Calculated properties

When the reaction O-H* + HfCp(NMe2)3 → O-Hf(C5H5)(NMe2)2* + HNMe2 (HfCp(NMe2)3 = (cyclopentadienyl)tris(dimethylamido)hafnium) at a full inhibitor layer of butyltrihydroxysilane (bound by Si(nBu)(OH)3 + H* → SiC4H11O2* + H2O; 2.8 per nm²) on amorphous SiO2 surface with an OH density of 4.1 nm⁻² (supercell area of 1.45 nm²) is calculated with optB88-vdW//r2SCAN+rVV10 (remark: not checked against measurements; an unconfirmed saddle; one patch of a glass that a learned potential made; the slab has a lower form), the energy of the transition state with respect to the separated reactants is -0.10 eV, the activation energy from the adsorbed state is 1.22 eV and the ΔE_TS, inhibited minus uninhibited surface, each at its best site is 1.80 eV.

When the reaction O-H* + TiCl4 → O-TiCl3* + HCl (first ligand exchange) on anatase TiO2(001) surface hydroxylated with 4.7 singly coordinated (terminal) OH per nm² (surface supercell of 1.28 nm²) is calculated with rev-vdW-DF2//r2SCAN+rVV10 (remark: r2SCAN+rVV10 missed its lab check on barriers; other bonds change too), the E_TS − E(separated reactants) is -0.43 eV and the reverse barrier from the adsorbed products is 0.06 eV.

When the reaction TiCl4 → TiCl3* + Cl* at a full inhibitor layer of acetylacetone (enol) (bound by Hacac → C5H7O2* + ½ H2; 2.5 per nm²) on bare Ru(0001) (1.57 nm² cell) is calculated with r2SCAN+rVV10 (remark: not checked against measurements; from a constrained structure, not a true saddle; other bonds change too; the inhibitors move aside, over an unknown barrier; the top may be a constrained point on the way into the layer), the energy of the transition state with respect to the separated reactants is -0.59 eV and the ΔE_TS, inhibited minus uninhibited surface, each at its best site is 2.74 eV.

We ran rev-vdW-DF2//r2SCAN+rVV10 on the reaction Mo(CO)6 → Mo(CO)5* + CO* at a full inhibitor layer of pyrrole (bound by pyrrole → C4H4N* + ½ H2; 4.6 per nm²) on bare Mo(110) (1.54 nm² cell) (remark: not checked against measurements; a structure isn't fully relaxed; from a constrained structure, not a true saddle) and found that its energy of the transition state with respect to the separated reactants is 3.38 eV, its activation energy from the adsorbed state is 3.86 eV and its ΔE_TS, inhibited minus uninhibited surface, each at its best site is 8.00 eV.

When the reaction O-H* + Hf(MeCp)2Me(OMe) → O-Hf(MeCp)2Me* + MeOH (Hf(MeCp)2Me(OMe) = methoxo(methyl)bis(methylcyclopentadienyl)hafnium) at a full inhibitor layer of trimethoxy(propyl)silane (bound by Si(nPr)(OMe)3 + H* → SiC5H13O2* + CH4O; 2.5 per nm²) on amorphous HfO2 surface with an OH density of 6.7 nm⁻² (supercell area of 1.19 nm²) is calculated with HSE06-D3(BJ)//r2SCAN+rVV10 (remark: not checked against measurements; a structure isn't fully relaxed; from a constrained structure, not a true saddle; one patch of a glass that a learned potential made), the energy of the transition state with respect to the separated reactants is 3.83 eV, the activation energy from the adsorbed state is 4.68 eV and the ΔE_TS, inhibited minus uninhibited surface, each at its best site is 4.68 eV.

When the reaction W(CO)6 → W(CO)5* + CO* at a full inhibitor layer of butanethiol (bound by BuSH → C4H9S* + ½ H2; 5.6 per nm²) on TiN(100) (clean surface) (supercell area of 1.78 nm²) is calculated with rev-vdW-DF2//r2SCAN+rVV10 (remark: not checked against measurements; from a constrained structure, not a true saddle; the inhibitors move aside, over an unknown barrier; the reference layer relaxed to a lower form), the energy of the transition state with respect to the separated reactants is 5.62 eV and the ΔE_TS, inhibited minus uninhibited surface, each at its best site is 6.23 eV.

When the reaction N-H* + Ru(dmpd)2 → N-Ru(dmpd)* + Hdmpd (Ru(dmpd)2 = bis(2,4-dimethylpentadienyl)ruthenium) at a full inhibitor layer of acetic acid (bound by AcOH + NH2* → C2H3O2* + NH3; 4.3 per nm²) on a-Si3N4 with an areal density of 4.3 per nm² for NH2 and 4.3 per nm² for NH (supercell area of 1.16 nm²) is calculated with ωB97M-V//r2SCAN+rVV10 (remark: not checked against measurements; a higher saddle may lie on the way; a spectator ligand has slipped on or left its metal; its edge-sharing tetrahedra may be unusually reactive; one patch of a glass that a learned potential made; the slab has a lower form), the energy of the transition state with respect to the separated reactants is 2.71 eV, the activation energy from the adsorbed state is 3.66 eV and the ΔE_TS, inhibited minus uninhibited surface, each at its best site is 2.13 eV.

When the reaction O-H* + Mo(NMe2)4 → O-Mo(NMe2)3* + HNMe2 (Mo(NMe2)4 = tetrakis(dimethylamido)molybdenum) at a full inhibitor layer of acetylacetone (enol) (bound by Hacac + OH* → C5H7O2* + H2O; 3.6 per nm²) on amorphous Al2O3 surface with an OH density of 7.2 nm⁻² (supercell area of 1.11 nm²) is calculated with rev-vdW-DF2//r2SCAN+rVV10 (remark: not checked against measurements; a surface atom is drawn up, over an unknown barrier; an unconfirmed saddle; one patch of a glass that a learned potential made; the slab has a lower form), the energy of the transition state with respect to the separated reactants is 2.69 eV, the activation energy from the adsorbed state is 3.27 eV and the ΔE_TS, inhibited minus uninhibited surface, each at its best site is 3.58 eV.

We ran r2SCAN on r2SCAN+rVV10 geometries on the reaction Si-OH + HCl → Si-Cl + H2O of one molecule with one Si-OH bond in Si36O75H6 model of amorphous SiO2 with a 1:6 OH-to-Si ratio (at a representative 1.62 Å Si–O bond, with the attacked Si coordinated by 4 O, and the leaving O by 1 H and 1 Si at 115° to that bond) (remark: barely checked against measurements; the glass is a bond-switching model; probably about 0.2 eV too low, to judge by coupled cluster on molecules; leaves out any barrier to the bond's final parting) and found that its transition state energy E_TS (referenced to the free gas and pristine glass) is 1.23 eV and its energy barrier relative to the most stable pre-reaction complex at the bond is 1.13 eV.

We ran rev-vdW-DF2//r2SCAN+rVV10 on the reaction RuO4 → RuO3* + O* at a full inhibitor layer of diethyl sulfide (bound by Et2S → C4H9S* + ½ H2; 2.7 per nm²), less one molecule per cell, on clean Cu(111) surface (supercell area of 1.48 nm²) (remark: not checked against measurements; its electronic state is in doubt) and found that its energy of the transition state with respect to the separated reactants is -2.13 eV, its activation energy from the adsorbed state is 0.81 eV and its ΔE_TS, inhibited minus uninhibited surface, each at its best site is -0.34 eV.

We ran rev-vdW-DF2//r2SCAN+rVV10 on the reaction [C4H10O3P]H* + Mo(NtBu)2(NMe2)2 → [C4H10O3P]Mo(NtBu)2(NMe2)* + HNMe2 (Mo(NtBu)2(NMe2)2 = bis(tert-butylimido)bis(dimethylamido)molybdenum) at a full inhibitor layer of butylphosphonic acid (bound by BuPO3H2 → PC4H10O3* + ½ H2; 5.4 per nm²) on clean W(110) surface (supercell area of 1.48 nm²) (remark: not checked against measurements; from a constrained structure, not a true saddle) and found that its energy of the transition state with respect to the separated reactants is 5.27 eV and its activation energy from the adsorbed state is 5.89 eV.

When the reaction MoCl5 → MoCl4* + Cl* at a full inhibitor layer of (dimethylamino)trimethylsilane (bound by SiMe3(NMe2) → SiC5H14N* + ½ H2; 1.8 per nm²) on clean Pt(111) surface (supercell area of 1.67 nm²) is calculated with r2SCAN+rVV10 (remark: not checked against measurements; an unconfirmed saddle; the inhibitors move aside, over an unknown barrier), the energy of the transition state with respect to the separated reactants is -1.81 eV, the activation energy from the adsorbed state is 0.34 eV and the ΔE_TS, inhibited minus uninhibited surface, each at its best site is 1.30 eV.

When the reaction O-H* + Hf(NEtMe)4 → O-Hf(NEtMe)3* + HNEtMe (Hf(NEtMe)4 = tetrakis(ethylmethylamido)hafnium) on hydroxylated monoclinic ZrO2(-111), with 4.5 bridging OH per nm² (1.33 nm² cell) is calculated with HSE06-D3(BJ)//r2SCAN+rVV10 (remark: r2SCAN+rVV10 missed its lab check on barriers), the energy of the transition state with respect to the separated reactants is -2.37 eV.

We ran r2SCAN+rVV10 on the reaction Si-O + H2 → Si-H + H-O of one molecule with one Si-O bond in amorphous HfSiO4 (mean over 3 typical bonds) (remark: barely checked against measurements; a learned potential made the glass; probably about 0.2 eV too low, to judge by coupled cluster on molecules; the search is unsure in glasses with a metal; at some sites the attacked bond doesn't fully break; at some sites a higher saddle may lie on the way) and found that its transition state energy E_TS (referenced to the free gas and pristine glass) is 2.56 eV and its energy barrier relative to the most stable pre-reaction complex at the bond is 2.63 eV.